Computed values

formula  space group  method  net magnetization [μB per atom]
GaPO4  P2/c  hybrid DFT (HSE06)  0.00